Simulation summary

formula & space group & system & theory & work function φ [eV] \\
\hline
Co2PtNi2 & - & (10-11) film, about 9 Å thick (on the ordered crystal's own axes), with Mn for the outermost Co & PBEsol+SOC & 4.64 \\
LaIrGa₃ (100) & I4mm & 8.6 Å slab & BLYP & 3.30 \\